{"compound": "clean m-ZrO2(-111)", "system": "etch step NF3(g) → 2 F (each on 1 Zr) + F (on 2 Zr) + N (on 1 O), which forms NO, with the surface's Zr-O and Zr-O parted, where the NO is held as a cation (NF3 breaking its N-F bond), 1.33 nm² surface cell", "method": "r2SCAN+rVV10", "ZPE correction to the activation energy from the adsorbed state [eV]": -0.04, "ΔZPE of the transition state relative to the separated reactants [eV]": -0.01, "ΔZPE_ads (before reaction) [eV]": 0.04, "zero-point contribution to the reaction energy, referenced to the separated reactants and taken to the product [eV]": 0.01}
{"compound": "HfF4 in the amorphous phase", "system": "ligand transfer F* + SnCl4 → Cl* + SnFCl3, which hands Cl to a top Hf atom (originally bonded to 6 F), 1.39 nm² surface cell", "method": "r2SCAN+rVV10", "remark": "one site of one small amorphous model", "ZPE correction to the activation energy from the adsorbed state [eV]": 0.00, "ΔZPE of the transition state relative to the separated reactants [eV]": 0.03, "ΔZPE_ads (before reaction) [eV]": 0.03, "ZPVE correction to ΔE_rxn (separated products relative to separated reactants) [eV]": 0.00}
{"compound": "amorphous Ta2O5 with 4.7 OH/nm²", "system": "reaction O-Zr(NEtMe)3* + H2O → O-Zr(NEtMe)2(OH)* + HNEtMe (co-reactant's ligand exchange; following O-H* + Zr(NEtMe)4 → O-Zr(NEtMe)3* + HNEtMe; the grafted Zr is bonded to one O and one OH of the surface), 1.27 nm² surface cell", "method": "r2SCAN+rVV10", "remark": "one patch of a glass that a learned potential made; other bonds change too; the saddle covers only a later part of the step", "zero-point-energy correction to the energy barrier from the initial state of the path [eV]": -0.08, "ZPE(TS) − ZPE(separated reactants) [eV]": 0.12}
{"compound": "α-cristobalite SiO2(101) with 4.9 single silanols per nm²", "system": "reaction Sn-O-H* + SiH(NMe2)3 → Sn-O-SiH(NMe2)2* + HNMe2 (next cycle's ligand exchange; following O-H* + SnCl4 → O-SnCl3* + HCl and then O-SnCl3* + H2O → O-SnCl2(OH)* + HCl and then O-SnCl2(OH)* + H2O → O-SnCl(OH)2* + HCl and then O-SnCl(OH)2* + H2O → O-Sn(OH)3* + HCl; the grafted Sn is bonded to one O and one OH of the surface), 1.63 nm² cell", "method": "r2SCAN+rVV10", "remark": "the starting surface has a lower form", "ZPE correction to the activation energy relative to the adsorbed state [eV]": -0.03, "ΔZPE (separated reactants → transition state) [eV]": 0.03, "ZPE contribution to ΔE_rxn (separated products relative to separated reactants) [eV]": 0.00}
{"compound": "clean Ge(001)-2×1", "system": "reaction Sb(CH3)3(g) → Sb(CH3)2* + CH3* (dissociative adsorption; the two halves go to facing atoms of two dimer rows) at whichever two nearby dimer atoms give the lowest path (bare Ge and bare Ge), 2.56 nm² cell", "method": "r2SCAN+rVV10", "ZPE correction to the activation barrier, relative to the adsorbed state [eV]": -0.04, "ZPE(TS) − ZPE(separated reactants) [eV]": -0.02, "zero-point vibrational energy (ZPVE) correction to the adsorption energy of the reactant before it reacts [eV]": 0.02, "ΔE_ZPE of the product state, referenced to the separated reactants [eV]": 0.02}
{"compound": "fluorinated α-Al2O3(0001) with 15.3×10¹⁴ F/cm²", "system": "ligand transfer F* + AlH(CH3)2 → H* + AlF(CH3)2, which hands H to a top Al atom (originally bonded to 3 O and 3 F), 1.37 nm² surface cell", "method": "r2SCAN+rVV10", "ZPE correction to the activation energy from the adsorbed state [eV]": 0.03, "ΔZPE of the transition state relative to the separated reactants [eV]": 0.08, "ΔZPE_ads (before reaction) [eV]": 0.05, "ZPVE correction to ΔE_rxn (separated products relative to separated reactants) [eV]": 0.06}
{"compound": "bare Pt(111)", "system": "reaction NH3 → NH2* + H* (dissociative adsorption), 1.07 nm² cell", "method": "r2SCAN+rVV10", "remark": "its electronic state is in doubt", "ZPE correction to the activation barrier, relative to the adsorbed state [eV]": -0.22, "ZPE(TS) − ZPE(separated reactants) [eV]": -0.09, "zero-point vibrational energy (ZPVE) correction to the adsorption energy of the reactant before it reacts [eV]": 0.13, "ΔE_ZPE of the product state, referenced to the separated reactants [eV]": -0.07}
{"compound": "β-Si3N4(0001) with 6.0 NH2 and 6.0 NH per nm²", "system": "etch step (*N)SiF3 + HF(g) + HF(g) → *NH + HF(g) + SiF4(g) (HF breaking the last Si-N back bond, with a second HF as the proton's relay; once the site has reacted with 2 HF; the site also has a dative bond), 1.50 nm² cell", "method": "r2SCAN+rVV10", "remark": "other bonds change too; the reference surface relaxed to a lower form; the saddle covers only a later part of the step", "ZPE correction to the activation energy from the adsorbed state [eV]": -0.04}
{"compound": "clean GaAs (110)", "system": "reaction H2O(g) → OH* + H* (dissociative adsorption; OH goes to the Ga atom and H to the As atom) at two top atoms that face each other across a trough (bare Ga and bare As), 1.35 nm² surface cell", "method": "r2SCAN+rVV10", "ZPE correction to the activation barrier, relative to the adsorbed state [eV]": -0.17, "ZPE(TS) − ZPE(separated reactants) [eV]": -0.07, "zero-point vibrational energy (ZPVE) correction to the adsorption energy of the reactant before it reacts [eV]": 0.10, "ΔE_ZPE of the product state, referenced to the separated reactants [eV]": -0.02}
{"compound": "clean (110) surface of InP", "system": "etch step *PH2 + *PH → *P + PH3(g) (PH3 forming from PH2 and a neighbouring PH; once the site has reacted with 3 HCl), 1.47 nm² surface cell", "method": "r2SCAN+rVV10", "remark": "the initial surface may have a lower form; the reference surface relaxed to a lower form; the saddle covers only a later part of the step", "zero-point energy (ZPE) contribution to the barrier height, relative to the path's starting point [eV]": -0.08}
{"compound": "clean (100) surface of MgO", "system": "ligand transfer O* + CF4 → O-CF3* + F*, which hands F to a top Mg atom (originally bonded to 5 O), 1.41 nm² surface cell", "method": "r2SCAN+rVV10", "ZPE correction to the activation energy from the adsorbed state [eV]": -0.07, "ΔZPE of the transition state relative to the separated reactants [eV]": -0.05, "ΔZPE_ads (before reaction) [eV]": 0.02, "zero-point contribution to the reaction energy, referenced to the separated reactants and taken to the product [eV]": 0.01}
{"compound": "beta-ZrF4 (-111)", "system": "ligand transfer F* + Ga(NMe2)3 → NMe2* + GaF(NMe2)2, which hands NMe2 to a top Zr atom (originally bonded to 6 F), 1.80 nm² surface cell", "method": "r2SCAN+rVV10", "ZPE correction to the activation energy from the adsorbed state [eV]": 0.00, "ΔZPE of the transition state relative to the separated reactants [eV]": 0.02, "ΔZPE_ads (before reaction) [eV]": 0.02, "ZPVE correction to ΔE_rxn (separated products relative to separated reactants) [eV]": 0.00}
{"compound": "H-covered Si(001)-2×1 with unrebonded SB steps", "system": "reaction SnH4(g) + H* → SnH3* + H2(g) (exchange with a surface group; the molecule's Sn atom gives one of its own H atoms to the leaving group, and takes the surface's) at a surface Si atom at a step's edge, 4.73 nm² cell", "method": "r2SCAN+rVV10", "ZPE correction to the activation barrier, relative to the adsorbed state [eV]": -0.10, "ZPE(TS) − ZPE(separated reactants) [eV]": -0.07, "zero-point vibrational energy (ZPVE) correction to the adsorption energy of the reactant before it reacts [eV]": 0.03, "ZPE(separated products) − ZPE(separated reactants) [eV]": -0.07}
{"compound": "clean anatase TiO2(001)", "system": "etch step *Ti + *OH + HCl(g) → *Ti-Cl + H2O(g) (HCl turning OH into H2O; once the site has reacted with 1 HCl), 1.28 nm² surface cell", "method": "r2SCAN+rVV10", "remark": "the path doesn't form the gaseous product; the saddle covers only a later part of the step; the surface is metastable, as it has a lower form", "ZPE correction to the activation energy from the adsorbed state [eV]": 0.04, "ΔZPE of the transition state relative to the separated reactants [eV]": 0.06}
{"compound": "hydroxyl-covered β-Ga2O3(010) surface bearing 5.8 terminal and 5.8 bridging OH groups nm⁻²", "system": "reaction O-H* + Ga(NEt2)3 → O-Ga(NEt2)2* + HNEt2 (first ligand exchange), 1.37 nm² surface cell", "method": "r2SCAN+rVV10", "ZPE correction to the activation barrier, relative to the adsorbed state [eV]": -0.07, "ZPE(TS) − ZPE(separated reactants) [eV]": -0.08, "zero-point vibrational energy (ZPVE) correction to the adsorption energy of the reactant before it reacts [eV]": 0.00}
{"compound": "Ru(10-10) with 6.5 Cl per nm² on its terrace", "system": "etch step *RuO3 + *Cl → RuO3Cl(g) (the Ru is an adatom, and takes Cl from the terrace), 0.92 nm² cell", "method": "r2SCAN+rVV10", "remark": "r2SCAN+rVV10's magnetism here may be an artefact", "zero-point correction to the activation barrier [eV]": 0.00}
{"compound": "adsorbate-free InAs(110)", "system": "reaction H2 → H* + H* (dissociative adsorption), 1.57 nm² surface cell", "method": "r2SCAN+rVV10", "ZPE correction to the activation barrier, relative to the adsorbed state [eV]": -0.04, "ZPE(TS) − ZPE(separated reactants) [eV]": 0.01, "zero-point vibrational energy (ZPVE) correction to the adsorption energy of the reactant before it reacts [eV]": 0.06, "ΔE_ZPE of the product state, referenced to the separated reactants [eV]": 0.09}
{"compound": "adsorbate-free TiN(100)", "system": "reaction AlCl3 → AlCl2* + Cl* (dissociative adsorption), 1.16 nm² surface cell", "method": "r2SCAN+rVV10", "remark": "its electronic state is in doubt", "ZPE correction to the activation barrier, relative to the adsorbed state [eV]": -0.03, "zero-point vibrational energy (ZPVE) correction to the adsorption energy of the reactant before it reacts [eV]": 0.04}
{"compound": "α-AlF3(01-12) with one added AlF3 unit", "system": "ligand transfer F* + SiI(CH3)3 → I* + SiF(CH3)3, which hands I to the added Al atom (originally bonded to 5 F), 1.92 nm² cell", "method": "r2SCAN+rVV10", "ZPE correction to the activation energy from the adsorbed state [eV]": -0.04, "ΔZPE of the transition state relative to the separated reactants [eV]": -0.03, "ΔZPE_ads (before reaction) [eV]": 0.01}